When Sn substituting for Ni in MgNi2O4 (space group Cmcm) (1 in 12) is calculated with r2SCAN+rVV10 (remark: doubtful: it includes the strain energy of another functional's geometry), the substitution energy E_sub is -1.89 eV. When the (11-20) surface plane of hexagonal ScZnIn (space group P63mc) (4.5 Å slab) is calculated with hybrid DFT (HSE06), the theoretical energy gap is 0.00 eV. We ran WC on the (101) surface plane of tetragonal AuCuIn4 (space group P4/mmm) (11.1 Å slab) (remark: doubtful: it includes the strain energy of another functional's geometry) and found that its surface energy σ is 0.80 J/m^2. When Cd substituting for Al in LaYPd4Al2 (space group P-6m2) (1 in 8) is calculated with DFT (r2SCAN), the density of states within about 0.4 eV of the Fermi energy is 0.518 states/eV per atom. We ran DFT (PBEsol) on a Zn dopant on an Al site (Zn(Al)) (next to 2 N) in orthorhombic Al3NP2 (space group Imm2) (1 in every 27 substituted) and found that its theoretical max. energy gap near E_F is 0.216 eV and its theoretical E_LUMO − E_HOMO is 0.000 eV. When the (010) surface plane of orthorhombic KCNSe (space group Pbcm) (16.7 Å slab) is calculated with DFT (PBEsol), the electron affinity χ is 1.96 eV. We ran DFT (PBEsol) on neutral antisite S on the Rh sublattice (S(Rh)) in monoclinic FeRhS4 (space group P21/c) (relative to the pure elements, supercell of 24 atoms) and found that its defect formation enthalpy ΔH_f is 4.36 eV. When hexagonal Zr3Nb2MoN6 (space group P-6m2) is calculated with SOGGA, the density of states within about 0.4 eV of the Fermi energy is 0.443 states/eV per atom. When cubic Fr3FeF6 (space group Fm-3m) is calculated with N12, the theoretical energy gap is 1.21 eV. When the (001) surface of Ti3Ga2N (space group P4132) (10.2 Å film) is calculated with DFT (PBEsol), the electron work function is 3.81 eV. We ran hybrid DFT (HSE06) on a Cd dopant on an Al site (Cd(Al)) in orthorhombic Mo5RuAgAl (space group Pmm2) (1 in every 4 substituted) and found that its substitution energy E_sub is 2.45 eV. When the (11-20) surface of Co3PdNi2 (space group P-6m2) (7.6 Å film) is calculated with hybrid DFT (HSE06) (remark: doubtful: the run may have ended in a false, metastable or unconverged electronic or spin state), the magnetic moment per atom is 1.38 μB/atom.